ordered In₁.₅Ga₀.₅O₃ in R3 ((0001) plane strained biaxially by +1.2%) was studied in GGA-PBE, where its energy relative to the unstrained structure equals 3.553 meV per atom and its avg. in-plane stress (+ = tension) equals 3.781 GPa.
Within PET-MAD-S 1.6 (machine-learned potential), ordered Mg₀.₅Zn₀.₅O in Pmn2₁ ((001) plane strained biaxially by +1.6%) is found to have an energy relative to the unstrained structure of 3.628 meV per atom and an avg. in-plane stress (+ = tension) of 2.972 GPa.
cubic SrSnO₃ in Pm-3m ([111] axis strained uniaxially by -1%) was studied in PET-OMat-S+D3(BJ) (machine-learned potential), where its energy relative to the unstrained structure equals 0.907 meV per atom and its σ_uniaxial (tensile > 0) equals -2.126 GPa.
R8 Ge ((0001) plane strained biaxially by +0.8%) was studied in GGA-PBE, where its energy relative to the unstrained structure equals 1.087 meV per atom and its avg. in-plane stress (+ = tension) equals 0.997 GPa.